DFT results

## monoclinic hafnium oxide, copper in an interstitial position, charge +1
DFT (r2SCAN) results
Bader charge of one O atom 3.3 Å from the defect center: -1.30 e
Bader charge of one Hf atom 3.3 Å from the defect center: 2.67 e

## hydroxylated α-Al₂O₃(0001) (15.3 bridging OH/nm²), surface O atom (bonded to 2 Al, and to Mo of the adsorbate; 0.1 Å below the adsorbate-free surface's top heavy atom; one of 2 alike) beside the adsorbed product of the step O-H* + O-MoF5* → (O)2MoF4* + HF (earlier: MoF6 binds at O-H and loses F as HF), coverage 0.73 per nm²
r²SCAN on r²SCAN+rVV10 geometries results
remark: the product may have lower forms
Bader effective charge of oxygen in the ground state: -1.24 e
Q_Bader of O (final state, incl. core-hole charge): -0.80 e